r2SCAN+U+rVV10 predicts that FeRhO2(SO4) (space group P2/c) has a formation energy of -1.26 eV/atom.